Simulation summary

Fe3Ta [Fm-3m] was studied in DFT-PBEsol, where its incompressibility equals 240 GPa.
Ba2SSe3Si [P2_1/m] was studied in SevenNet-l3i5+D3(BJ) (machine-learned potential), where its incompressibility equals 31 GPa.
CoGe2 [C2/m] was studied in DFT-PBEsol, where its atomic volume equals 14.1 Å^3/atom.
Rh2CoPb [I4/mmm] was studied in SevenNet-l3i5 (machine-learned potential), where its G_Hill equals 41.70 GPa, its Young's modulus (Voigt–Reuss–Hill average) equals 115.0 GPa, its single-crystal elastic constant C11 equals 205.2 GPa, its single-crystal elastic constant C12 equals 115.4 GPa, its single-crystal elastic constant C13 equals 146.8 GPa and its single-crystal elastic constant C33 equals 212.6 GPa.
Li2SrNb2O7 [I4/mmm] was studied in B3LYP, where its calculated bandgap energy equals 3.32 eV.
CdHgSeTe [P3m1] was studied in Stillinger-Weber (force field), where its atomic volume equals 30.8 Å^3/atom.
TiTe2 [Pa-3] was studied in r2SCAN+D3(BJ)+SOC, where its net spin moment equals 0.66 μB/atom.
Mo5Ti3 [Imm2] was studied in PET-OMAD-S (machine-learned potential), where its G_Hill equals 44.75 GPa, its Young's modulus (Voigt–Reuss–Hill average) equals 124.1 GPa, its Poisson's ratio (Hill) equals 0.387, its polycrystalline longitudinal elastic wave velocity vl equals 5.362 km s⁻¹, its transverse elastic wave velocity in the polycrystal equals 2.303 km s⁻¹ and its Debye temperature from elastic constants equals 311.9 K.
OPbTi3 [Pm-3m] was studied in DFT-HSE06, where its net spin moment equals 0.99 μB/atom.
AgPdSn6 [R-3] (same cell size and shape as NiAgSn6) was studied in DFT-PBEsol, where its density of states N(E) averaged over approximately EF ± 0.2 eV equals 0.417 states/eV per atom.
Fe2P2O7 [P21/c] was studied in TASK, where its net spin moment equals 0.73 μB/atom.
CuAuSn8 [C222] (+1.6% biaxial strain in the (010) plane) was studied in SevenNet-l3i5 (machine-learned potential), where its total energy per atom referenced to zero strain equals 1.766 meV atom⁻¹ and its mean biaxial stress (tension positive) equals 0.702 GPa.
Within DFT-HSE06, Fe2Sb3 [R-3c] ((0001)-plane biaxial strain: -0.75%) (remark: doubtful) is found to have a total energy per atom referenced to zero strain of 1.124 meV atom⁻¹ and a mean biaxial stress (tension positive) of -0.942 GPa.
Hf5Ga2N3 [R-3m] was studied in PET-MAD-S 1.6 (machine-learned potential) (remark: without LO-TO splitting), where its highest-frequency Γ mode without LO–TO splitting equals 531 cm⁻¹.
VMo7 [P4/mmm] was studied in PET-OMat-S (machine-learned potential), where its single-crystal elastic constant C44 equals 86.55 GPa, its Poisson's ratio (Hill) equals 0.311, its polycrystalline longitudinal elastic wave velocity vl equals 6.283 km s⁻¹, its transverse elastic wave velocity in the polycrystal equals 3.291 km s⁻¹ and its Debye temperature from elastic constants equals 439.7 K.
Within DFT (LDA), SiTaTi [P4/nmm] (same cell size and shape as ZrTiSi) is found to have a calculated bandgap energy of 0.00 eV.